{"compound": "Pt4RbGe3", "space_group": "P4/mmm", "method": "r2SCAN", "volume [Å³/atom]": 21.1}
{"compound": "ThPt", "space_group": "Cmcm", "method": "PBEsol", "volume [Å³/atom]": 23.9}
{"compound": "SnF3", "space_group": "Fm-3m", "method": "r²SCAN+rVV10", "volume [Å³/atom]": 20.4}
{"compound": "Ga2Se2S", "space_group": "Imm2", "method": "r²SCAN+rVV10", "volume [Å³/atom]": 23.7}